Calculated properties

## Heusler Co2MnSi [Fm-3m]
r2SCAN meta-GGA results
elastic shear modulus: 129 GPa
tensile modulus: 328 GPa